First-principles data

* KNiAsO₄ (space group R3̄): HSE06 theoretical minimum direct band gap 4.81 eV